Calculated properties

| formula | case | method | remark | lowest resonant phonon-scattering frequency (sharp or broad, from the scattering phase shifts) [THz] |
|---|---|---|---|---|
| m-hafnium dioxide | Cr_Hf defect, charge -1, 3 unpaired electrons | PBEsol (partly with r²SCAN force constants) + T-matrix | not checked against measurements; the defect's scattering is probably a little low; a charged defect's resonance can depend on the cell's size; leaves out scattering by the defect's spin or reorientation; the host's anharmonic force constants fit less well than usual | 4.2 |